Calculated properties

barium gallium oxide Ba₃GaO (Pm3̄m)
functional: PET-OMAD-S (machine-learned potential)
speed of sound (longitudinal, polycrystalline): 3.347 km s⁻¹
transverse wave speed cT in a polycrystalline solid: 1.866 km s⁻¹
θD from elastic constants: 196.7 K

CdO (cadmium monoxide) (Fm3̄m)
functional: DFT-r2SCAN
speed of sound (longitudinal, polycrystalline): 5.237 km s⁻¹
transverse wave speed cT in a polycrystalline solid: 2.582 km s⁻¹
θD from elastic constants: 365.3 K
observed: Debye temperature = 415 K (cubic)

copper silver bromide CuAg₃Br₄ (P4̄3m)
functional: DFT-PBEsol
speed of sound (longitudinal, polycrystalline): 2.961 km s⁻¹
transverse wave speed cT in a polycrystalline solid: 0.996 km s⁻¹
θD from elastic constants: 112.6 K

Mg₄AsPN₆ (Cm)
functional: DFT-PBEsol
speed of sound (longitudinal, polycrystalline): 8.402 km s⁻¹
transverse wave speed cT in a polycrystalline solid: 4.682 km s⁻¹
θD from elastic constants: 689.1 K